First-principles data

crystal; symmetry; case; method; remark; result
MoSSe; Pnnm, no. 58; -; PET-OMAD-S (machine-learned potential); doubtful: it includes the strain energy of another functional's geometry; energy of formation -0.85 eV/atom
UAsS; P4/nmm; (100) surface, 7.6 Å film; HISS; doubtful: this k-mesh is coarse for a metal; work function 4.23 eV